Ru₂ZrSc (Fm3̄m, no. 225)
functional: hybrid DFT (HSE06)
remark: doubtful: it includes the strain energy of another functional's geometry
formation energy per atom: -0.87 eV/atom